{"compound": "CH₃OH* dissociation to CH₃O* + H* on PF₃/Mo(110) with 3.6 PF₃ species/nm²", "system": "slab cell with a surface area of 1.12 nm²", "method": "r2SCAN+rVV10//rev-vdW-DF2", "remark": "the same calculation in rev-vdW-DF2 missed its lab check on clean surfaces' barriers; any barrier to entering the layer is left out", "apparent activation energy relative to the gas-phase reactant [eV]": -0.80}
{"compound": "ScAl", "space_group": "Pm-3m", "system": "free-standing 1.43 nm thick (110) film, 6 atomic layers, 300 K, current along [1-10]", "method": "RPBE on rescaled r2SCAN geometries", "remark": "not checked against measurements", "ballistic Landauer conductance per width [G₀/nm]": 6.55, "ballistic conductance normalised to cross-sectional area [×10¹⁵ S/m²]": 0.351, "conductance per unit cross section relative to bulk in the ballistic limit": 0.904, "conductivity normalised by its bulk value at the same constant τ": 0.698}
{"compound": "N_O substitutional defect near the SiO₂/GaN interface, polar-face model", "system": "interface 1, GaN (0001) (Ga face)/amorphous SiO₂, d = 0.7 Å into the SiO₂, site bonded to 2 Ga + 1 Si atoms", "method": "DFT (r2SCAN)", "remark": "one site in one model; the same calculation in HSE06 missed its lab check", "spacing of the (q/q−1) and (q+1/q) charge transition levels, U_eff = ε(q/q−1) − ε(q+1/q), at q = 0 [eV]": 1.32}
{"compound": "bare anatase TiO2(101)", "system": "surface O atom (bonded to 2 Ti, and to Ga of the adsorbate; level with the adsorbate-free surface's top heavy atom) beside intact adsorbed GaMe3, coverage 0.86 per nm²", "method": "r2SCAN on r2SCAN+rVV10 geometries", "net Bader charge of the oxygen atom in the ground state [e]": -1.13, "Bader charge on core-ionised O, counting the hole's positive charge [e]": -0.74}